Au4InSb2 [P-1]; r2SCAN; density of states at the Fermi level: 0.35 per eV per atom
ZnRh2Sr3 [#167]; r2SCAN; density of states at the Fermi level: 0.33 per eV per atom
Co2PdPt6 [C2/m]; r2SCAN; density of states at the Fermi level: 0.90 per eV per atom
wurtzite mercuric selenide; r2SCAN+rVV10; density of states at the Fermi level: 0.007 per eV per atom